{"formula": "Si3As4", "sg": "P-43m", "case": "-3% uniaxial strain along [111]", "xc": "PBE0", "theoretical bandgap energy [eV]": 1.45}
{"formula": "MnNi6Ga", "sg": "P4/mmm", "case": "-0.8% uniaxial strain along [001]", "xc": "LAK", "theoretical bandgap energy [eV]": 0.00}
{"formula": "NaBeBi", "sg": "P4/nmm", "xc": "PBE0", "theoretical bandgap energy [eV]": 1.50}
{"formula": "ZrTiTa2N4", "sg": "Pmm2", "case": "-1% biaxial strain in the (001) plane", "xc": "r²SCAN", "theoretical bandgap energy [eV]": 0.00}
{"formula": "magnesium gallium oxide", "sg": "Pnma", "xc": "HSE", "theoretical bandgap energy [eV]": 4.84}
{"formula": "Sr4AuAg3", "sg": "Pmm2", "case": "on the lattice of Sr4AuZn3", "xc": "SCAN+rVV10", "theoretical bandgap energy [eV]": 0.00}
{"formula": "C4H6I2N2Zn", "sg": "Cmcm", "case": "at 4 GPa", "xc": "rVV10", "theoretical bandgap energy [eV]": 3.16}
{"formula": "Ba3Sc2Bi4", "sg": "C2/m", "case": "+0.75% biaxial strain in the (100) plane", "xc": "HSE", "theoretical bandgap energy [eV]": 0.80}
{"formula": "La2Ni4Sb2CN", "sg": "C2/m", "case": "+0.75% uniaxial strain along [010]", "xc": "r²SCAN", "theoretical bandgap energy [eV]": 0.00}
{"formula": "SiGe3N4O2", "sg": "P1", "case": "+1.5% biaxial strain in the (001) plane", "xc": "B1WC", "theoretical bandgap energy [eV]": 4.65}
{"formula": "C10HgMn2O10", "sg": "P-1", "case": "+1.5% biaxial strain in the (010) plane", "xc": "GW (G0W0 from r2SCAN)", "theoretical bandgap energy [eV]": 4.56}
{"formula": "Ta2VSnSe8", "sg": "P3m1", "case": "-1% uniaxial strain along [11-20]", "xc": "LDA", "theoretical bandgap energy [eV]": 0.00}